Calculated properties

Task: estimate the HSE06 result for SrAg2CrF8 [P2/m, No. 10].
Answer: computed electronic band gap 0.5 eV

Task: estimate the GW (G0W0@r²SCAN) result for 1T-zirconium(IV) sulfide.
Answer: computed electronic band gap 1.9 eV
When it is measured, the band gap is 1.68 eV (C6, indirect).